Computed values

[RPBE on r²SCAN geometries] titanium disilicide [No. 63], scandium impurity atoms dissolved, element-rich limits at μi = μi(pure element) or where a vacancy formation energy reaches zero, other compounds neglected (remark: the same calculation in r2SCAN missed its lab check; this route is in doubt): Q (V_Ti mechanism, equilibrium, Ti-rich, from the most stable site) = 7.19 eV, Q (V_Ti mechanism, equilibrium, Si-rich, from the most stable site) = 5.78 eV
[PBEsol on r²SCAN geometries] titanium(IV) carbide [No. 225], rhodium impurity atoms dissolved, element-rich limits at μi = μi(pure element) or where a vacancy formation energy reaches zero, other compounds neglected (remark: the same calculation in r2SCAN missed its lab check; this route is in doubt): Q (V_Ti mechanism, equilibrium, Ti-rich, from the most stable site) = 9.24 eV, Q (V_Ti mechanism, equilibrium, C-rich, from the most stable site) = 8.57 eV
[PBEsol on r²SCAN geometries] dititanium nitride [No. 136], hafnium impurity atoms dissolved, element-rich limits at μi = μi(pure element) or where a vacancy formation energy reaches zero, other compounds neglected (remark: the same calculation in r2SCAN missed its lab check): Q (V_Ti mechanism, equilibrium, Ti-rich, from the most stable site) = 6.33 eV, Q (V_Ti mechanism, equilibrium, N-rich, from the most stable site) = 4.12 eV
[RPBE on r²SCAN geometries] RuTi [No. 221], manganese impurity atoms dissolved, element-rich limits at μi = μi(pure element) or where a vacancy formation energy reaches zero, other compounds neglected (remark: the same calculation in r2SCAN missed its lab check; may not be converged with the cell's size; this route is in doubt): Q (V_Ti mechanism, equilibrium, Ru-rich, from the most stable site) = 4.53 eV, Q (V_Ti mechanism, equilibrium, Ti-rich, from the most stable site) = 8.13 eV